Calculated properties

r2SCAN+rVV10 on rescaled r2SCAN geometries gives He bound to the Al vacancy in ScAl intermetallic (space group Pm-3m, no. 221) (remark: not checked against measurements) a log₁₀ c_v for 50% He trapping at 100 °C (c_v in vacancies per host atom) of -20.0, a log₁₀ c_v for 50% He trapping at 400 °C (c_v in vacancies per host atom) of -11.3 and a log₁₀ c_v for 50% He trapping at 800 °C (c_v in vacancies per host atom) of -7.3.
r2SCAN+rVV10 on rescaled r2SCAN geometries predicts that the He–vacancy complex in tungsten (W) (space group Pm-3n, no. 223) (energetically most favorable W site) (remark: not checked against measurements) has a log₁₀ c_v for 50% He trapping at 100 °C (c_v in vacancies per host atom) of -53.2, a log₁₀ c_v for 50% He trapping at 400 °C (c_v in vacancies per host atom) of -29.0 and a log₁₀ c_v for 50% He trapping at 800 °C (c_v in vacancies per host atom) of -17.8.